Calculated properties

HISS run on alpha-quartz SiO2, P_{Si} defect, net spin 0 μB at charge +1 and 1 μB at charge 0 (remark: one charge is never the lowest (negative U); this method missed its lab check) finished: (+/0) defect level above the top of the valence band = 7.30 eV, (+/0) defect level below the bottom of the conduction band = 1.68 eV
HSE06 run on Pb_B in free-standing monolayer h-BN (remark: such values missed their lab check) finished: (0/−) defect level above the top of the valence band = 2.06 eV, position of the 0/-1 defect transition level relative to E_vac = -4.51 eV
DD-RSH-CAM run on C (Fd-3m), Pt on C's site (remark: not converged with the cell's size; spin-orbit coupling matters here, and is left out; less sure for a partly filled d or f shell) finished: (0/−) defect level above the top of the valence band = 3.88 eV, (0/−) defect level below the bottom of the conduction band = 1.67 eV
r2SCAN with HSE06 band edges run on ZrHfO4 (P-1, no. 2), Si_{O} defect, an ordered alloy, on the 2i site with 1 Hf + 2 Zr + 1 O neighbours at a mean 2.20 Å (remark: an unsure finite-size correction; the host's gap may be too narrow) finished: (6+/4+) defect level above the top of the valence band = 2.48 eV, (6+/4+) defect level below the bottom of the conduction band = 2.89 eV, (4+/2+) defect level above the top of the valence band = 3.26 eV, (4+/2+) defect level below the bottom of the conduction band = 2.11 eV
r2SCAN+rVV10 + spin-orbit coupling run on Se-site Sn in free-standing InSe single layer (remark: such values missed their lab check) finished: (2+/+) defect level above the top of the valence band = -0.61 eV, (2+/+) defect level below the bottom of the conduction band = 2.66 eV, position of the +2/+1 defect transition level relative to E_vac = -6.85 eV, (+/0) defect level above the top of the valence band = 0.18 eV, (+/0) defect level below the bottom of the conduction band = 1.87 eV, position of the +1/0 defect transition level relative to E_vac = -6.06 eV
r2SCAN run on N_O defect in a-In-Ga-O (In/Ga = 2/1), at an O site originally bonded to Ga at 1.83 Å, In at 2.11 Å, In at 2.19 Å (remark: a learned potential made the glass; not checked against measurements, and a related check on crystals missed; one site in one model) finished: (+/−) defect level above the top of the valence band = 1.06 eV
r2SCAN run on HfO2 (Pca21, no. 29), nearest-neighbor N_{O}–Si_{Hf} pair, in its lowest form at each charge (remark: not checked against measurements) finished: (3+/+) defect level above the top of the valence band = 1.30 eV, dε(+3/+1)/dP, referenced to the VBM = 12 meV/GPa, shift per unit pressure of the (+3/+1) trap depth measured from the conduction band edge, E_C − E_T = -1 meV/GPa
DD-RSH-CAM run on 2H-WSe2, Ce_{W} defect (remark: less sure for a partly filled d or f shell; not checked against measurements) finished: (0/−) defect level above the top of the valence band = 0.20 eV, (0/−) defect level below the bottom of the conduction band = 1.30 eV, (−/2−) defect level above the top of the valence band = 0.71 eV, (−/2−) defect level below the bottom of the conduction band = 0.80 eV
G0W0@r2SCAN + r2SCAN relaxation energies run on cubic Y2O3, Se_{O} defect (remark: an unsure finite-size correction; the carriers may be the host's own; a charge may not be stable; the host's gap may be too narrow; not converged with the cell's size; not checked against measurements) finished: (6+/4+) defect level above the top of the valence band = 0.55 eV
HSE06 run on ZnO, nearest-neighbor Cu_{Zn}–V_{O} pair, in its lowest form at each charge (remark: not checked against measurements) finished: (2+/+) defect level above the top of the valence band = 1.62 eV, dε(+2/+1)/dP, referenced to the VBM = -13 meV/GPa, shift per unit pressure of the (+2/+1) trap depth measured from the conduction band edge, E_C − E_T = 29 meV/GPa
r2SCAN+rVV10 with HSE06 band edges + a hydrogenic model with r2SCAN's band mass run on rhombohedral MoS2, Ta_{Mo} defect (remark: spin-orbit coupling matters here, and is left out; less sure for a partly filled d or f shell; this method missed its lab check) finished: (0/−) defect level above the top of the valence band = 0.08 eV, (0/−) defect level below the bottom of the conduction band = 1.34 eV
HSE06 run on cubic Sc2O3 (Ia-3), vacancy of O, in its lowest form at each charge (remark: not checked against measurements) finished: (2+/+) defect level above the top of the valence band = 3.45 eV, dε(+2/+1)/dP, referenced to the VBM = -16 meV/GPa, shift per unit pressure of the (+2/+1) trap depth measured from the conduction band edge, E_C − E_T = 24 meV/GPa
r2SCAN run on O interstitial in an amorphous In-Ga mixed oxide (In:Ga = 3:1 by moles of metal), at a site where it rests at charge 0 as a peroxide ion, with O bonded to Ga at 2.07 Å, In at 2.25 Å, In at 2.61 Å, and O bonded to In at 2.05 Å, In at 2.19 Å (remark: a learned potential made the glass; not checked against measurements, and a related check on crystals missed; one site in one model) finished: (0/2−) defect level above the top of the valence band = 0.92 eV
r2SCAN+rVV10 run on Se_int inside the layer in free-standing GaSe monolayer (remark: such values missed their lab check) finished: (0/−) defect level above the top of the valence band = 2.64 eV, (0/−) defect level below the bottom of the conduction band = -0.05 eV, position of the 0/-1 defect transition level relative to E_vac = -3.44 eV, (−/2−) defect level above the top of the valence band = 2.81 eV, (−/2−) defect level below the bottom of the conduction band = -0.22 eV, position of the -1/-2 defect transition level relative to E_vac = -3.27 eV
r2SCAN with HSE06 band edges + a polaron self-interaction correction run on α-Al2O3, B_{Al} defect (remark: the host's gap may be too narrow) finished: (+/0) defect level above the top of the valence band = 1.87 eV, (+/0) defect level below the bottom of the conduction band = 6.24 eV
DD-RSH-CAM run on rutile SnO2 (P42/mnm, no. 136), Pd_{Sn} defect (remark: less sure for a partly filled d or f shell; the carriers may be the host's own; a charge may not be stable; the host's gap may be too wide) finished: (2+/+) defect level above the top of the valence band = 1.07 eV, (2+/+) defect level below the bottom of the conduction band = 3.08 eV
HSE06 + a hydrogenic model with r2SCAN's band mass run on zinc orthostannate (P4122), boron atom occupying a zinc lattice site, 4a site, CN = 6 (O), d_avg = 2.13 Å (remark: the host's gap may be too narrow; this method missed its lab check) finished: (+/0) defect level above the top of the valence band = 3.30 eV, (+/0) defect level below the bottom of the conduction band = 0.03 eV
dielectric-dependent range-separated hybrid r2SCAN run on Zr on Hf's site in free-standing monolayer 1T-HfS2 (remark: the defect holds the carrier little better than the perfect sheet does; such values missed their lab check) finished: (2+/0) defect level above the top of the valence band = 0.06 eV, (2+/0) defect level below the bottom of the conduction band = 2.99 eV, position of the +2/0 defect transition level relative to E_vac = -7.43 eV
r2SCAN run on ZnGaInO4 (P2/m, no. 10), nearest-neighbor N_{O}–N_{O} pair, with its cations ordered, in its lowest form at each charge (remark: the pair may not be bound; not checked against measurements) finished: (−/2−) defect level above the top of the valence band = 1.48 eV, dε(-1/-2)/dP, referenced to the VBM = -6 meV/GPa, shift per unit pressure of the (-1/-2) trap depth measured from the conduction band edge, E_C − E_T = 26 meV/GPa
DD-RSH-CAM run on cubic CaF2, C_{i} defect (remark: a lower state may be missing; the host's gap may be too wide; this method missed its lab check) finished: (3−/4−) defect level above the top of the valence band = 12.83 eV, (3−/4−) defect level below the bottom of the conduction band = 0.52 eV
r2SCAN run on bixbyite In2O3, V_{In} defect, on the In site with 6 O neighbours at a mean 2.19 Å, net spin 2 μB at charge +1 and 1 μB at charge 0 (remark: the same atoms are lower as another defect; this method missed its lab check) finished: (+/0) defect level above the top of the valence band = 0.30 eV, (+/0) defect level below the bottom of the conduction band = 1.37 eV
r2SCAN with HSE06 band edges run on ZnSe, C_{Se} defect (remark: may be too deep; the host's gap may be too narrow; only probably shallow) finished: (0/−) defect level above the top of the valence band = 0.22 eV, (0/−) defect level below the bottom of the conduction band = 2.20 eV
r2SCAN run on O_i in a-In-Ga-Zn-O (In:Ga:Zn = 1:3:2), at a site where it rests at charge 0 as a peroxide ion, with O bonded to Ga at 1.87 Å, Zn at 2.13 Å, In at 2.46 Å, and O bonded to In at 2.18 Å, In at 2.26 Å (remark: a learned potential made the glass; not checked against measurements, and a related check on crystals missed; one site in one model) finished: (0/2−) defect level above the top of the valence band = 0.68 eV
HSE06 run on single-atom H adsorbate on free-standing penta-PdSe2 monolayer (remark: such values missed their lab check) finished: (+/0) defect level above the top of the valence band = 0.76 eV, (+/0) defect level below the bottom of the conduction band = 1.45 eV, position of the +1/0 defect transition level relative to E_vac = -5.21 eV, (0/−) defect level above the top of the valence band = 1.42 eV, (0/−) defect level below the bottom of the conduction band = 0.79 eV, position of the 0/-1 defect transition level relative to E_vac = -4.55 eV
DD-r2SCAN run on GaN, nearest-neighbor B_{Ga}–F_{i} pair, in its lowest form at each charge (remark: not checked against measurements) finished: (0/−) defect level above the top of the valence band = 2.30 eV, dε(0/-1)/dP, referenced to the VBM = 10 meV/GPa, shift per unit pressure of the (0/-1) trap depth measured from the conduction band edge, E_C − E_T = 28 meV/GPa
HSE06 run on anatase TiO2 (I41/amd, no. 141), Ag_{Ti} defect (remark: less sure for a partly filled d or f shell; the host's gap is unsure) finished: (2+/−) defect level above the top of the valence band = 1.41 eV, (2+/−) defect level below the bottom of the conduction band = 2.27 eV, (−/2−) defect level above the top of the valence band = 1.83 eV, (−/2−) defect level below the bottom of the conduction band = 1.85 eV, (2−/3−) defect level above the top of the valence band = 2.63 eV, (2−/3−) defect level below the bottom of the conduction band = 1.05 eV
HSE06 run on Ge, Pt_{Ge} defect, net spin 1 μB at charge +1 and 0 μB at charge 0 (remark: the spin is unsure) finished: (+/0) defect level above the top of the valence band = 0.05 eV, (+/0) defect level below the bottom of the conduction band = 0.74 eV [observed: Ge (Fd-3m): defect level below the conduction band = 0.21 eV (for Pt, electron trap, donor assignment questioned, DLTS), defect level below the conduction band = 0.17 eV (single crystal, for Pt, electron trap in n-type, reported donor assignment questioned, DLTS)]
DD-r2SCAN run on wurtzite AlN (P63mc), vacancy of N, net spin 0 μB at charge +1 and 1 μB at charge 0 finished: (+/0) defect level above the top of the valence band = 4.74 eV, (+/0) defect level below the bottom of the conduction band = 1.90 eV
DD-PBE0 on r2SCAN geometries run on an extra Al atom in amorphous La2Si2O7, mean over cells' lowest sites (remark: not checked against measurements; a learned potential made the glass) finished: (3+/+) defect level above the top of the valence band = 5.09 eV
r2SCAN run on added Cu atom in a-Y2O3, mean over cells' lowest sites (remark: not checked against measurements; a learned potential made the glass) finished: (2+/+) defect level above the top of the valence band = 1.29 eV
HSE06 run on wurtzite CdSe, W_{Cd} defect (remark: spin-orbit coupling matters here, and is left out; less sure for a partly filled d or f shell) finished: (2+/+) defect level above the top of the valence band = 1.30 eV, (2+/+) defect level below the bottom of the conduction band = 0.29 eV
r2SCAN with HSE06 band edges run on wurtzite BeO (P63mc, no. 186), Hf_{Be} defect (remark: spin-orbit coupling matters here, and is left out; less sure for a partly filled d or f shell; the host's gap may be too narrow) finished: (+/0) defect level above the top of the valence band = 6.93 eV, (+/0) defect level below the bottom of the conduction band = 2.64 eV, (0/−) defect level above the top of the valence band = 7.95 eV, (0/−) defect level below the bottom of the conduction band = 1.61 eV